Simulation summary

formula  symmetry  system  theory  density of states within about 0.4 eV of the Fermi level [states/eV per atom]
HfTi4N5  R-3m  neutral N vacancy (site 2 of 3), 40-atom cell  r²SCAN  0.402